| Formula | Symmetry | System | Theory | Remark | Result | experiment |
|---|---|---|---|---|---|---|
| intermetallic W$_{3}$Mn | R$\bar{3}$m, no. 166 | - | MACE-MPA-0 (machine-learned potential) | - | stiffness matrix element C44 126.9 GPa; Hill-averaged Poisson ratio 0.305; v$_{L}$ (polycrystal) 5.178 km/s; transverse elastic wave velocity in the polycrystal 2.744 km/s; Θ$_{D}$ (elastic) 368.4 K | - |
| MgHgZnS3 | P3m1 | (11-20) surface, 4.0 Å film | revPBE | - | VBM depth below vacuum 6.27 eV | - |
| A15 V$_{3}$Si | Pm$\bar{3}$n, no. 223 | Zn atom occupying a Si lattice site (Zn$_\text{Si}$), x_Zn = 25% | PBEsol | doubtful | electronic DOS in a window of about ±0.4 eV centered on the Fermi energy 1.248 states/eV per atom | - |
| HfSiC2 | P3m1 | P substituting for C (next to 1 Hf and 3 Si), 1 in 18 | PBE | doubtful: it includes the strain energy of another functional's geometry | substitutional energy -0.89 eV | - |
| MgIrAl2 | Fm-3m | neutral Ir vacancy, 32-atom cell | PBE | doubtful | electronic DOS in a window of about ±0.4 eV centered on the Fermi energy 0.254 states/eV per atom | - |
| hafnium oxide HfO$_{2}$ | C2/m, no. 12 | - | PBE | - | heat of formation -3.53 eV/atom | HfO2 (hafnia): formation enthalpy -1113 kJ/mol (298.15 K) |
| Fe3Ni5 | Amm2 | - | LAK | - | magnetization M 1.53 μB/atom | - |
| ordered In$_{0.5}$Ga$_{0.5}$Se | P6$_{3}$mc, no. 186 | ultrathin sheet, 2-layer stack | r2SCAN+D4 | doubtful | VBM depth below vacuum 6.07 eV | - |
| Se1 Te1 Ti1 | P$\bar{3}$m1, no. 164 | neutral Ti vacancy defect (Vac$_\text{Ti}$), +1% biaxial strain in the (0001) plane of the ordered structure, 24-atom supercell | PBE+D3(BJ) | - | electronic DOS in a window of about ±0.4 eV centered on the Fermi energy 0.621 states/eV per atom | - |
| tantalum tungsten sulfide TaW$_{3}$S$_{8}$ | Cm, no. 8 | ultrathin sheet, 2-layer stack | PBE+D3(BJ) | - | cleavage energy E$_{cl}$ 0.62 J/m^2 | - |
| ordered Sn$_{0.5}$Si$_{0.5}$O$_{2}$ | Cmmm, no. 65 | (010) face, 12.9 Å thick film | HSE06 | - | calculated electronic band gap 3.11 eV | - |
| cotunnite-type CaH$_{2}$ | Pnma, no. 62 | (010) face, 5.4 Å thick film | HSE06@PBE | - | calculated electronic band gap 4.28 eV | - |